tricopper germanide (P6̄m2, #187) by PBEsol+D3 => computed band gap 0.00 eV
TaReS4 (P-6m2) by optB88-vdW => lowest optical phonon frequency at Γ (imaginary shown as negative) 28.72 1/cm
HgSeTe₂Zn₂ (P3m1, #156), (101̄0)-plane biaxial strain: +4.5% by DFT (r2SCAN) => strain-induced change in total energy 29.41 meV/atom, mean in-plane stress σ∥ (positive = tensile) 3.481 GPa
Ba3ZrNb2O9 (P4/mmm) by MACE-MPA-0 (machine-learned potential) => G_VRH 75.63 GPa, Hill-averaged Young's modulus 195.0 GPa, isotropic Poisson ratio (VRH) 0.289, longitudinal wave speed cL in a polycrystal 6.372 km/s, isotropic aggregate VS 3.470 km/s, Debye temperature from elastic constants 470.6 K
HfO₄W (Cmmm, #65), (001)-plane biaxial strain: +1.2% by MACE-MPA-0 (machine-learned potential) (remark: doubtful: it relaxed to a cell whose proportions differ from the given one's by over 8%) => strain-induced change in total energy 2.635 meV/atom, mean in-plane stress σ∥ (positive = tensile) 2.760 GPa
Ba3Fe2O6 (I4/mmm) by PBE+U => magnetic moment per atom 0.00 μB per atom
Al₂As₂GaN₅ (R3m, #160) by DFT (LDA) => electronic density of states near the Fermi level (within about 0.2 eV) 0.399 states/eV per atom
HfO₆Sn₂Ti (Fm3̄m, #225) by DFT (PBE) => computed minimum direct energy gap 1.821 eV